Calculated properties

crystal & space group & case & functional & remark & result \\
\hline
IrSi & Pnma, No. 62 & missing Ir atom (VIr) & DFT (r2SCAN) & not checked against measurements; the perfect crystal would probably distort at 0 K; a lower path may exist; the crystal distorts easily, so it may depend on the cell; an unusually small prefactor, for which the harmonic approximation is untested & ν* (Vineyard), ∥ c 0.024 THz \\
gas-phase dissociative ionization e⁻ + YCl3(SMe2) → YCl3⁺ + Me2S + 2 e⁻ & - & - & ωB97M-V//ωB97X-D3(BJ) & not checked against measurements & thermochemical threshold Eth(0 K) 11.86 eV \\